Within PBEsol, CuAgIn₂S₄ in I-4, #82 is found to have a ΔE_f of -0.48 eV atom⁻¹.
InAu₂Sb in Pm, #6 was studied in HSE06 (remark: doubtful: it includes the strain energy of another functional's geometry), where its ΔE_f equals -0.10 eV atom⁻¹.
CrB in Cmcm was studied in PET-OMat-S (machine-learned potential), where its ΔE_f equals -0.53 eV atom⁻¹. Measurements on it find a formation enthalpy of -75.31 kJ/mol (298 K).
Within mBEEF, TiNb5Al2C4 in P3m1 (remark: doubtful: it includes the strain energy of another functional's geometry) is found to have a ΔE_f of -0.66 eV atom⁻¹.
Within r2SCAN, ordered Al₀.₈Ga₀.₂N in Immm, #71 is found to have a ΔE_f of -1.19 eV atom⁻¹.
HfZr₄VN₆ in P3m1, #156 was studied in N12 (remark: not the ground state; doubtful), where its ΔE_f equals -1.52 eV atom⁻¹.
Within rMS-RPBEl, HgZrPd in P4/nmm (remark: doubtful: it includes the strain energy of another functional's geometry) is found to have a ΔE_f of -0.40 eV atom⁻¹.
Within MACE-MPA-0 (machine-learned potential), Mn₂HgSeTe₂ in Cm, #8 (remark: not the ground state) is found to have a ΔE_f of -0.24 eV atom⁻¹.
Within WC, MoNi₂Al in P4/mmm, #123 (remark: doubtful: it includes the strain energy of another functional's geometry) is found to have a ΔE_f of -0.34 eV atom⁻¹.
Within MS2, SrGaH₅ in F-43m, #216 (remark: doubtful: it includes the strain energy of another functional's geometry) is found to have a ΔE_f of -0.21 eV atom⁻¹.
Within PET-MAD-S 1.6 (machine-learned potential), InAl₂AsPSb in C2, #5 is found to have a ΔE_f of -0.42 eV atom⁻¹.
ordered Y₃HgAl₀.₅In₁.₅ in I4mm, #107 was studied in r2SCAN-L (remark: doubtful: it includes the strain energy of another functional's geometry), where its ΔE_f equals -0.48 eV atom⁻¹.
Within HSE06, NaAlSi in P-6m2, #187 (remark: doubtful: it includes the strain energy of another functional's geometry) is found to have a ΔE_f of 0.01 eV atom⁻¹.
Fe₅Ge in P-3m1, #164 was studied in PET-OMat-S (machine-learned potential), where its ΔE_f equals -0.08 eV atom⁻¹.
NaAgSe in P6₃/mmc, #194 was studied in r2SCAN, where its ΔE_f equals -0.71 eV atom⁻¹.
Within rMS-RPBEl, Zr₆CuP₂ in P-62m, #189 (remark: doubtful: it includes the strain energy of another functional's geometry) is found to have a ΔE_f of -0.76 eV atom⁻¹.